First-principles data

scandium gallium aluminum oxide Sc2GaAlO6 in R3, -1.5% biaxial strain in the (0001) plane by GGA-PBEsol → lattice parameter a 5.027 Å, cell length c 13.91 Å, D_calc 4.625 g/cm3, average nearest-neighbor distance 1.930 Å, shortest Al–neighbor distance in the first coordination shell 1.882 Å, longest center-to-vertex distance in the Al coordination polyhedron 1.963 Å
MoSeTe in R3m, -2.4% biaxial strain in the (0001) plane by PBE+D3(BJ) → lattice parameter a 3.307 Å, cell length c 19.90 Å, D_calc 7.999 g/cm3, average nearest-neighbor distance 2.578 Å, shortest Mo–neighbor distance in the first coordination shell 2.519 Å, longest center-to-vertex distance in the Mo coordination polyhedron 2.697 Å
Zr2Hf3CN4 in Immm by GGA-PBEsol → lattice parameter a 3.209 Å, b lattice parameter 4.536 Å, cell length c 16.07 Å, D_calc 11.16 g/cm3, average nearest-neighbor distance 2.259 Å, shortest Zr–neighbor distance in the first coordination shell 2.268 Å
Sn2GeSi3N8 in Pm by r²SCAN → lattice parameter a 7.885 Å, b lattice parameter 3.097 Å, cell length c 7.951 Å, D_calc 4.850 g/cm3, average nearest-neighbor distance 1.809 Å, lattice angle β of the conventional cell 116.7 °
GaB5N3P3 in P-6m2 by rev-vdW-DF2 → lattice parameter a 3.033 Å, cell length c 19.93 Å, D_calc 2.705 g/cm3, average nearest-neighbor distance 1.752 Å, shortest Ga–neighbor distance in the first coordination shell 1.751 Å, longest center-to-vertex distance in the Ga coordination polyhedron 1.751 Å
ReWSe3Te in P3m1, at 6 GPa by r2SCAN+D3(BJ) → lattice parameter a 3.334 Å, cell length c 12.36 Å, D_calc 10.25 g/cm3, average nearest-neighbor distance 2.532 Å, W-site bond length averaged over the 6 nearest neighbours 2.604 Å
h-BN in P63/mmc, at 2 GPa by rev-vdW-DF2 → lattice parameter a 2.505 Å, cell length c 6.268 Å, D_calc 2.419 g/cm3, average nearest-neighbor distance 1.446 Å; vs experimental value: BN (hexagonal, P63/mmc) at ambient pressure: a = 2.5, c = 6.7 Å, density 2.17 g/cm³ (pyrolytic)
Fe7Pt8Ni in Cmmm by GGA-PBEsol → lattice parameter a 10.75 Å, b lattice parameter 14.79 Å, cell length c 2.683 Å, D_calc 15.65 g/cm3, average nearest-neighbor distance 2.646 Å, shortest Pt–neighbor distance in the first coordination shell 2.642 Å
WGeSi in Cmmm, -2.4% biaxial strain in the (001) plane by GGA-PBE → lattice parameter a 4.542 Å, b lattice parameter 7.882 Å, cell length c 4.689 Å, D_calc 11.26 g/cm3, average nearest-neighbor distance 2.600 Å, shortest Si–neighbor distance in the first coordination shell 2.561 Å
L12 ScPt3 in Pm-3m by GGA-PBEsol → lattice parameter a 3.948 Å, D_calc 17.01 g/cm3, average nearest-neighbor distance 2.791 Å; vs experimental value: a = 3.958 Å (ordered Cu3Au type)
PdPt3GeSi3 in Pm, +1% uniaxial strain along [010] by r²SCAN → lattice parameter a 5.641 Å, b lattice parameter 3.631 Å, cell length c 6.019 Å, D_calc 11.43 g/cm3, average nearest-neighbor distance 2.432 Å, shortest Pt–neighbor distance in the first coordination shell 2.408 Å
Ti-Mo-Co compound Ti3Mo3Co7 in R3m, -1.5% biaxial strain in the (11-20) plane by r²SCAN → lattice parameter a 4.663 Å, cell length c 25.02 Å, D_calc 8.812 g/cm3, average nearest-neighbor distance 2.437 Å, shortest Ti–neighbor distance in the first coordination shell 2.531 Å, longest center-to-vertex distance in the Ti coordination polyhedron 2.880 Å
hafnium niobium tungsten nitride HfNb2WN4 in Pmm2, +1.5% biaxial strain in the (001) plane by GGA-PBEsol → lattice parameter a 3.001 Å, b lattice parameter 5.644 Å, cell length c 5.061 Å, D_calc 11.70 g/cm3, average nearest-neighbor distance 2.179 Å, shortest Nb–neighbor distance in the first coordination shell 2.181 Å
yttrium tantalum niobium oxide Y2TaNbO8 in C2, +0.75% biaxial strain in the (010) plane by GGA-PBE → lattice parameter a 7.099 Å, b lattice parameter 10.99 Å, cell length c 5.132 Å, D_calc 6.372 g/cm3, average nearest-neighbor distance 1.969 Å, shortest Nb–neighbor distance in the first coordination shell 1.848 Å
HfTiGe2 in Pmma, +1.2% biaxial strain in the (001) plane by GGA-PBEsol → lattice parameter a 7.640 Å, b lattice parameter 3.835 Å, cell length c 4.653 Å, D_calc 9.052 g/cm3, average nearest-neighbor distance 2.708 Å, shortest Ge–neighbor distance in the first coordination shell 2.708 Å
Ba3Pb3Nb4S16 in C2/m by GGA-PBEsol → lattice parameter a 17.73 Å, b lattice parameter 6.810 Å, cell length c 12.32 Å, D_calc 4.497 g/cm3, average nearest-neighbor distance 2.419 Å, lattice angle β of the conventional cell 107.8 °